DFT results

KLiSnS2 (space group C2/m) / vdW-DF-cx (remark: doubtful: it includes the strain energy of another functional's geometry) / heat of formation: -1.04 eV per atom
HfSnS4 (space group C2/m) / r2SCAN+D3(BJ) / wavenumber of the lowest-lying optical phonon at the Brillouin zone centre (negative if imaginary): 46.94 1/cm
tetragonal ordered Mg$_{0.25}$Cd$_{0.25}$Zn$_{0.5}$O (space group P-42m) / SevenNet-0 (machine-learned potential) / elastic constant C$_{44}$: 53.44 GPa / Poisson's ratio (Hill): 0.367 / polycrystalline longitudinal elastic wave velocity v$_l$: 5.617 km s⁻¹ / polycrystalline transverse sound velocity: 2.575 km s⁻¹ / elastic Debye temperature θ$_D$: 363.1 K
tetragonal Ga$_2$In$_2$BN$_5$ (space group I-4m2) / WC / m$_e$*: 0.12 mₑ